First-principles data

Co3B on top of 4H-SiC(000-1); r2SCAN; interfacial energy per unit area (γ_int) 1.69 J m⁻²
Yb on CdTe(001); r2SCAN; interfacial energy per unit area (γ_int) -2.82 J m⁻²
IrTe2 on top of ZnSe(001); r2SCAN; interfacial energy per unit area (γ_int) 0.85 J m⁻²